Calculated properties

HSE12 gives cation-ordered rock-salt Li3NbO4 a calculated widest gap near the Fermi level of 6.127 eV and a calculated gap between filled and empty levels of 6.127 eV.